First-principles data

According to LDA on r2SCAN+rVV10 geometries, a RuAl/Hf$_{0.5}$Zr$_{0.5}$O$_{2}$/RuAl capacitor (polar Pca2_1 (001) film, (110) electrodes, short-circuited) (8 cation planes thick, ordered alloy, CsCl-type RuAl strained to fit the film, abrupt single-domain model, polarization counted from cubic fluorite, polarized from bottom to top, with one O moved from the film's outermost layer into the electrode at the bottom interface, one per 79 Å², neutral cell) (remark: not checked against measurements; an unfinished lab check has two electrodes in the wrong order) has an energy change on moving that oxygen atom into the electrode of 2.25 eV.

According to r2SCAN+rVV10, a ferroelectric o-phase (Pca21) Hf$_{0.5}$Zr$_{0.5}$O$_{2}$ (001) layer between two grounded Ta-terminated TaN (111) contacts (8 cation planes thick, ordered alloy, rock-salt TaN strained to fit the film, abrupt single-domain model, polarization counted from cubic fluorite, polarized from bottom to top, with one O moved from the film's outermost layer into the electrode at the top interface, one per 79 Å², neutral cell) (remark: not checked against measurements; an electrode reconstructed; the vacancy moved or changed its form; the defect is spread over several sites; an unfinished lab check has two electrodes in the wrong order) has an energy change on moving that oxygen atom into the electrode of 1.29 eV.

At the RPBE on r2SCAN+rVV10 geometries level, a ferroelectric o-phase (Pca21) Hf$_{0.5}$Zr$_{0.5}$O$_{2}$ (001) layer between two grounded O-terminated RuO$_{2}$ (100) contacts (8 cation planes thick, ordered alloy, rutile RuO2 strained to fit the film, abrupt single-domain model, polarization counted from cubic fluorite, polarized from bottom to top, with one O moved from the film's outermost layer into the electrode at the bottom interface, one per 79 Å², neutral cell) (remark: not checked against measurements; includes a change in the film far from the defect; an unfinished lab check has two electrodes in the wrong order; the film became distorted at an interface) shows an energy change on moving that oxygen atom into the electrode of 3.78 eV.

According to LDA on r2SCAN+rVV10 geometries, a RhAl/Hf$_{0.5}$Zr$_{0.5}$O$_{2}$/RhAl capacitor (polar Pca2_1 (001) film, (110) electrodes, short-circuited) (8 cation planes thick, ordered alloy, CsCl-type RhAl strained to fit the film, abrupt single-domain model, polarization counted from cubic fluorite, polarized from bottom to top, with one O moved from the film's outermost layer into the electrode at the bottom interface, one per 79 Å², neutral cell) (remark: not checked against measurements; an electrode reconstructed; an unfinished lab check has two electrodes in the wrong order) has an energy change on moving that oxygen atom into the electrode of 1.09 eV.

At the LDA on r2SCAN+rVV10 geometries level, a shorted capacitor of polar (Pca21) Hf0.5Zr0.5O2 (001) between W(110) electrodes (8 cation planes thick, ordered alloy, bcc W strained to fit the film, abrupt single-domain model, polarization counted from cubic fluorite, polarized from bottom to top, with one O moved from the film's outermost layer into the electrode at the bottom interface, one per 79 Å², neutral cell) (remark: not checked against measurements; the moved atom left the layer that it was put in; an unfinished lab check has two electrodes in the wrong order) shows an energy change on moving that oxygen atom into the electrode of 3.27 eV.

According to PBEsol with a finer k-mesh on r2SCAN+rVV10 geometries, a polar o-phase (Pca21) Hf$_{0.5}$Zr$_{0.5}$O$_{2}$ (001) layer between two grounded Si-terminated MoSi$_{2}$ (001) contacts (8 cation planes thick, ordered alloy, tetragonal MoSi2 strained to fit the film, abrupt single-domain model, polarization counted from cubic fluorite, polarized from bottom to top, with one O moved from the film's outermost layer into the electrode at the bottom interface, one per 53 Å², neutral cell) (remark: not checked against measurements; an unfinished lab check has two electrodes in the wrong order) has an energy change on moving that oxygen atom into the electrode of 3.41 eV.